Computed values

r²SCAN gives a (110)-oriented surface of indium monoantimonide (thickness t = 11.6 Å) a surface energy γ of 0.45 J m-2. WC gives a (10$\bar{1}$0)-oriented surface of Pd$_5$Ni (space group P$\bar{3}$m1, #164) (thickness t = 9.6 Å) (remark: doubtful: it includes the strain energy of another functional's geometry) a surface energy γ of 1.95 J m-2. PBEsol predicts that the (010) surface of TiSiN2O (space group Cc) (11.6 Å film) has a surface energy γ of 1.59 J m-2. r²SCAN gives a (001)-oriented surface of TaSTe (space group I$\bar{4}$m2, #119) (thickness t = 10.4 Å) (remark: doubtful: it includes the strain energy of another functional's geometry) a surface energy γ of 0.25 J m-2. MACE-MPA-0 (machine-learned potential) predicts that a (001)-oriented surface of BaSn (space group Cmcm, #63) (thickness t = 4.7 Å) has a surface energy γ of 0.42 J m-2. PBE gives a (001)-oriented surface of pseudobrookite magnesium dititanate (thickness t = 5.1 Å) a surface energy γ of 1.12 J m-2. PBE predicts that the (110) surface of MoFePt2 (space group P4/mmm) (3.8 Å film) (remark: doubtful: it includes the strain energy of another functional's geometry) has a surface energy γ of 2.43 J m-2. PBEsol predicts that a (010)-oriented surface of TiGeO$_4$ (space group Cmmm, #65) (thickness t = 16.3 Å) (remark: doubtful: it includes the strain energy of another functional's geometry) has a surface energy γ of 1.12 J m-2. r²SCAN gives a (010)-oriented surface of PdNiSi$_2$ (space group P2$_1$/m, #11) (thickness t = 10.2 Å) (remark: doubtful: it includes the strain energy of another functional's geometry) a surface energy γ of 1.69 J m-2. PW91 predicts that the (11-20) surface of TaVC (space group P3m1) (7.6 Å film) (remark: doubtful: it includes the strain energy of another functional's geometry) has a surface energy γ of 3.27 J m-2. PBE gives a (11$\bar{2}$0)-oriented surface of GdEuO$_2$ (space group R3m, #160) (thickness t = 7.7 Å) a surface energy γ of 0.49 J m-2. LDA predicts that the (11-20) surface of MnSiSb2 (space group P3m1) (4.0 Å film) has a surface energy γ of 0.60 J m-2.